Computed values

With PET-MAD-S 1.6+D3(BJ) (machine-learned potential), we obtain for HfTiS3Se (Cm) (remark: without LO-TO splitting) a top optical phonon of 341 cm-1.
With r2SCAN, we obtain for P1 Rh1 Y1 (I41md, No. 109) an energy of formation of -1.41 eV/atom.
Calculations on Hf1 Ta4 W5 (P4/mmm, No. 123) (sheared by +3.6% between the [100] and [001] axes) with WC yield a density of states within about 0.2 eV of the Fermi level of 0.888 states/eV per atom.
Calculations on S1 Se3 (C2, No. 5) (C2 ordered phase, 0% dissimilar pairs) with HSE06+D3 yield a volume of 30.8 Å³/atom.
With PET-OMAD-S (machine-learned potential), we obtain for Zr2Pt2GaBi (I-42d) a volume of 20.9 Å³/atom.
Calculations on H6 Mg2 Pb1 (P-31m, No. 162) with PET-MAD-S 1.6 (machine-learned potential) yield a lowest optical phonon at the zone centre (negative if imaginary) of 91.51 cm⁻¹.
With HSE06+D3, we obtain for C6H16O14 (P-1, No. 2) a calculated smallest direct gap of 7.151 eV.
Calculations on Co4RhNiAl6 (Imm2) (+1% uniaxial strain along [001], other dimensions held) with HSE06 yield a calculated band gap of 0.00 eV.